## ScAlAs2 (P3m1)
DFT-PBEsol results
remark: without LO-TO splitting
ω_max(Γ): 325 cm^-1